Simulation summary

compound; system; theory; remark; result
Pca2_1 Hf0.5Zr0.5O2 (101) slab in vacuum (8 cation layers); polar c axis, alternating Hf and Zr planes, 1×2 supercell, 1 OH⁻ adsorbed on the positive surface and 1 H⁺ on the negative surface per 74 Å² cell; PBEsol on r²SCAN+rVV10 geometries; "not checked against measurements; includes the effect of the field from its faces' net charge"; "surface excess energy per unit area relative to the parent crystal and gaseous H2O at 0 K, averaged over both sides 1.470 J m⁻²; relative energy (references: bulk monoclinic P21/c and free H2O, 0 K) 477.2 meV per cation; ΔE_rxn per pair of charges added to the faces (clean-slab reference, H2O consumed, exothermic if negative) -3.327 eV"
Pca2_1 ZrO2 (010) slab in vacuum (2 cation layers); polar direction c, at the film's own equilibrium in-plane lattice, areas of the bulk-truncated cell, no surface passivation; PBEsol on r²SCAN+rVV10 geometries; "not checked against measurements; the film left that phase as it relaxed, and what it became depends on the search"; "surface excess energy per unit area relative to the parent crystal, averaged over both sides 0.702 J m⁻²; energy with respect to the bulk monoclinic (P21/c) phase 639.6 meV per cation; absolute vacuum-level difference between the two surfaces 0.00 eV"